Computed values

When V_O-Hᵢ in ordered Hf₀.₅Zr₀.₅O₂ in #7 (O position, neighbour shell 2 Hf + 2 Zr averaging 2.19 Å, spin moment 0 μB at q = -1, 1 μB at q = -2, metastable at q = -2) is calculated with r2SCAN (remark: one charge would lose its carrier to a band; this method missed its lab check), the (2-/-) thermodynamic transition level above the valence band edge is 4.48 eV and the (2-/-) thermodynamic transition level below the conduction band edge is -0.01 eV.